HfIrCu4 (F-43m) by r2SCAN meta-GGA => unscreened plasma frequency 3.54 eV, vF,rms 2.72 ×10⁵ m/s, ρ·λ 11.4 ×10⁻¹⁶ Ω m²
Hf5Sb (C2/m) by r2SCAN meta-GGA => unscreened plasma frequency 2.78 eV, vF,rms 3.03 ×10⁵ m/s, ρ·λ 20.6 ×10⁻¹⁶ Ω m², ωp,min 2.50 eV, Drude plasma energy (maximum over directions) 3.15 eV, resistivity–mean free path product along the best axis 15.5 ×10⁻¹⁶ Ω m²
Cs2BaOs3O12 (R-3m) by r2SCAN meta-GGA => unscreened plasma frequency 1.14 eV, vF,rms 2.56 ×10⁵ m/s, ρ·λ 99.9 ×10⁻¹⁶ Ω m², ωp,min 0.15 eV, Drude plasma energy (maximum over directions) 1.40 eV, resistivity–mean free path product along the best axis 67.2 ×10⁻¹⁶ Ω m²
cubic OY3Zr (Pm-3m, no. 221) by r2SCAN meta-GGA => unscreened plasma frequency 2.35 eV, vF,rms 2.62 ×10⁵ m/s, ρ·λ 24.8 ×10⁻¹⁶ Ω m²
Ca2Au2Sn (Immm) by r2SCAN meta-GGA => unscreened plasma frequency 3.94 eV, vF,rms 7.37 ×10⁵ m/s, ρ·λ 25.4 ×10⁻¹⁶ Ω m², ωp,min 2.09 eV, Drude plasma energy (maximum over directions) 4.96 eV, resistivity–mean free path product along the best axis 18.0 ×10⁻¹⁶ Ω m²
orthorhombic Al2Si2Sr3 (Immm, no. 71) by r2SCAN meta-GGA => unscreened plasma frequency 2.33 eV, vF,rms 4.62 ×10⁵ m/s, ρ·λ 43.4 ×10⁻¹⁶ Ω m², ωp,min 0.74 eV, Drude plasma energy (maximum over directions) 3.03 eV, resistivity–mean free path product along the best axis 24.5 ×10⁻¹⁶ Ω m²
orthorhombic Nb5Sc (Cmmm, no. 65) by r2SCAN meta-GGA => unscreened plasma frequency 5.18 eV, vF,rms 3.94 ×10⁵ m/s, ρ·λ 7.86 ×10⁻¹⁶ Ω m², ωp,min 4.62 eV, Drude plasma energy (maximum over directions) 5.86 eV, resistivity–mean free path product along the best axis 6.04 ×10⁻¹⁶ Ω m²
rhombohedral Co17H3Sm2 (R-3m, no. 166) by r2SCAN meta-GGA => unscreened plasma frequency 2.87 eV, vF,rms 2.19 ×10⁵ m/s, ρ·λ 20.3 ×10⁻¹⁶ Ω m², ωp,min 2.75 eV, Drude plasma energy (maximum over directions) 3.09 eV, resistivity–mean free path product along the best axis 18.1 ×10⁻¹⁶ Ω m²
cubic Mn2TaTi (Fm-3m, no. 225) by r2SCAN meta-GGA => unscreened plasma frequency 5.54 eV, vF,rms 5.79 ×10⁵ m/s, ρ·λ 10.1 ×10⁻¹⁶ Ω m², charge-current spin polarization Pj -23 %
Fe5NiRh6 (Cmmm) by r2SCAN meta-GGA => unscreened plasma frequency 4.89 eV, vF,rms 4.86 ×10⁵ m/s, ρ·λ 16.0 ×10⁻¹⁶ Ω m², ωp,min 4.69 eV, Drude plasma energy (maximum over directions) 5.00 eV, resistivity–mean free path product along the best axis 14.8 ×10⁻¹⁶ Ω m²
Sc5As4S (I4/m) by r2SCAN meta-GGA => unscreened plasma frequency 3.50 eV, vF,rms 6.77 ×10⁵ m/s, ρ·λ 27.6 ×10⁻¹⁶ Ω m², ωp,min 3.46 eV, Drude plasma energy (maximum over directions) 3.58 eV, resistivity–mean free path product along the best axis 26.2 ×10⁻¹⁶ Ω m²
tetragonal NiRh6Ru (P4/mmm, no. 123) by r2SCAN meta-GGA => unscreened plasma frequency 5.44 eV, vF,rms 3.84 ×10⁵ m/s, ρ·λ 7.14 ×10⁻¹⁶ Ω m², ωp,min 5.04 eV, Drude plasma energy (maximum over directions) 5.62 eV, resistivity–mean free path product along the best axis 6.69 ×10⁻¹⁶ Ω m²
tetragonal Ga2Pt9V (P4/mmm, no. 123) by r2SCAN meta-GGA => unscreened plasma frequency 3.69 eV, vF,rms 3.36 ×10⁵ m/s, ρ·λ 13.2 ×10⁻¹⁶ Ω m², ωp,min 3.23 eV, Drude plasma energy (maximum over directions) 3.90 eV, resistivity–mean free path product along the best axis 11.9 ×10⁻¹⁶ Ω m²
monoclinic Ba3Pt2Sn4 (C2/m, no. 12) by r2SCAN meta-GGA => unscreened plasma frequency 2.75 eV, vF,rms 4.08 ×10⁵ m/s, ρ·λ 28.8 ×10⁻¹⁶ Ω m², ωp,min 1.76 eV, Drude plasma energy (maximum over directions) 3.47 eV, resistivity–mean free path product along the best axis 19.0 ×10⁻¹⁶ Ω m²
Y2VPt3Si4 (P-4m2) by r2SCAN meta-GGA => unscreened plasma frequency 1.81 eV, vF,rms 3.44 ×10⁵ m/s, ρ·λ 57.4 ×10⁻¹⁶ Ω m², ωp,min 1.08 eV, Drude plasma energy (maximum over directions) 2.08 eV, resistivity–mean free path product along the best axis 43.9 ×10⁻¹⁶ Ω m²
SrCaAu2In4 (Amm2) by r2SCAN meta-GGA => unscreened plasma frequency 4.24 eV, vF,rms 7.61 ×10⁵ m/s, ρ·λ 22.4 ×10⁻¹⁶ Ω m², ωp,min 3.86 eV, Drude plasma energy (maximum over directions) 4.82 eV, resistivity–mean free path product along the best axis 17.6 ×10⁻¹⁶ Ω m²
monoclinic MnPd4Sb (C2/m, no. 12) by r2SCAN meta-GGA => unscreened plasma frequency 4.99 eV, vF,rms 5.85 ×10⁵ m/s, ρ·λ 12.5 ×10⁻¹⁶ Ω m², ωp,min 4.31 eV, Drude plasma energy (maximum over directions) 5.36 eV, resistivity–mean free path product along the best axis 11.1 ×10⁻¹⁶ Ω m²
orthorhombic CoGa4Zn (Ibam, no. 72) by r2SCAN meta-GGA => unscreened plasma frequency 3.61 eV, vF,rms 6.10 ×10⁵ m/s, ρ·λ 24.4 ×10⁻¹⁶ Ω m², ωp,min 3.22 eV, Drude plasma energy (maximum over directions) 3.94 eV, resistivity–mean free path product along the best axis 19.8 ×10⁻¹⁶ Ω m²
orthorhombic GaMg2 (Pnma, no. 62) by r2SCAN meta-GGA => unscreened plasma frequency 5.47 eV, vF,rms 8.50 ×10⁵ m/s, ρ·λ 15.4 ×10⁻¹⁶ Ω m², ωp,min 3.57 eV, Drude plasma energy (maximum over directions) 7.26 eV, resistivity–mean free path product along the best axis 10.2 ×10⁻¹⁶ Ω m²
trigonal Pd2SbTe3 (P-3m1, no. 164) by r2SCAN meta-GGA => unscreened plasma frequency 4.76 eV, vF,rms 6.61 ×10⁵ m/s, ρ·λ 15.6 ×10⁻¹⁶ Ω m², ωp,min 4.26 eV, Drude plasma energy (maximum over directions) 4.98 eV, resistivity–mean free path product along the best axis 14.6 ×10⁻¹⁶ Ω m²
tetragonal Au2BaCaMg (I-4m2, no. 119) by r2SCAN meta-GGA => unscreened plasma frequency 3.77 eV, vF,rms 4.80 ×10⁵ m/s, ρ·λ 18.5 ×10⁻¹⁶ Ω m², ωp,min 3.66 eV, Drude plasma energy (maximum over directions) 3.82 eV, resistivity–mean free path product along the best axis 17.8 ×10⁻¹⁶ Ω m²
monoclinic Au3Ga2Y (C2/m, no. 12) by r2SCAN meta-GGA => unscreened plasma frequency 3.79 eV, vF,rms 5.59 ×10⁵ m/s, ρ·λ 20.2 ×10⁻¹⁶ Ω m², ωp,min 3.13 eV, Drude plasma energy (maximum over directions) 4.56 eV, resistivity–mean free path product along the best axis 14.0 ×10⁻¹⁶ Ω m²
ZrTaNbIr (F-43m) by r2SCAN meta-GGA => unscreened plasma frequency 4.80 eV, vF,rms 4.44 ×10⁵ m/s, ρ·λ 10.9 ×10⁻¹⁶ Ω m²
orthorhombic BCoNi (Fmmm, no. 69) by r2SCAN meta-GGA => unscreened plasma frequency 2.94 eV, vF,rms 2.31 ×10⁵ m/s, ρ·λ 14.3 ×10⁻¹⁶ Ω m², ωp,min 2.39 eV, Drude plasma energy (maximum over directions) 3.58 eV, resistivity–mean free path product along the best axis 10.8 ×10⁻¹⁶ Ω m²
cubic CuGaPdPt (F-43m, no. 216) by r2SCAN meta-GGA => unscreened plasma frequency 6.97 eV, vF,rms 8.02 ×10⁵ m/s, ρ·λ 8.73 ×10⁻¹⁶ Ω m²
orthorhombic Ca3Cu3Ga8 (Immm, no. 71) by r2SCAN meta-GGA => unscreened plasma frequency 4.27 eV, vF,rms 7.20 ×10⁵ m/s, ρ·λ 19.8 ×10⁻¹⁶ Ω m², ωp,min 3.90 eV, Drude plasma energy (maximum over directions) 4.52 eV, resistivity–mean free path product along the best axis 17.4 ×10⁻¹⁶ Ω m²
hexagonal aluminum diboride (AlB2) (P6/mmm, no. 191) by r2SCAN meta-GGA => unscreened plasma frequency 9.17 eV, vF,rms 15.3 ×10⁵ m/s, ρ·λ 9.18 ×10⁻¹⁶ Ω m², ωp,min 8.41 eV, Drude plasma energy (maximum over directions) 10.52 eV, resistivity–mean free path product along the best axis 6.73 ×10⁻¹⁶ Ω m²
tetragonal AgCuF4 (I4/mcm, no. 140) by r2SCAN+U => unscreened plasma frequency 1.32 eV, vF,rms 1.14 ×10⁵ m/s, ρ·λ 35.5 ×10⁻¹⁶ Ω m², ωp,min 1.24 eV, Drude plasma energy (maximum over directions) 1.46 eV, resistivity–mean free path product along the best axis 31.1 ×10⁻¹⁶ Ω m²
tetragonal Sb5Y4Zr (I4/m, no. 87) by r2SCAN+rVV10 => unscreened plasma frequency 3.03 eV, vF,rms 6.28 ×10⁵ m/s, ρ·λ 34.1 ×10⁻¹⁶ Ω m², ωp,min 2.97 eV, Drude plasma energy (maximum over directions) 3.15 eV, resistivity–mean free path product along the best axis 31.6 ×10⁻¹⁶ Ω m²
tetragonal Mg3Sc2Y (P4/mmm, no. 123) by r2SCAN meta-GGA => unscreened plasma frequency 3.43 eV, vF,rms 3.39 ×10⁵ m/s, ρ·λ 15.6 ×10⁻¹⁶ Ω m², ωp,min 3.21 eV, Drude plasma energy (maximum over directions) 3.53 eV, resistivity–mean free path product along the best axis 15.0 ×10⁻¹⁶ Ω m²
monoclinic AgCoSe2 (C2/m, no. 12) by r2SCAN meta-GGA => unscreened plasma frequency 0.32 eV, vF,rms 1.64 ×10⁵ m/s, ρ·λ 857 ×10⁻¹⁶ Ω m², ωp,min 0.31 eV, Drude plasma energy (maximum over directions) 0.33 eV, resistivity–mean free path product along the best axis 819 ×10⁻¹⁶ Ω m²
orthorhombic MnRh5Zn6 (Immm, no. 71) by r2SCAN meta-GGA => unscreened plasma frequency 4.23 eV, vF,rms 5.62 ×10⁵ m/s, ρ·λ 16.8 ×10⁻¹⁶ Ω m², ωp,min 3.97 eV, Drude plasma energy (maximum over directions) 4.51 eV, resistivity–mean free path product along the best axis 15.0 ×10⁻¹⁶ Ω m²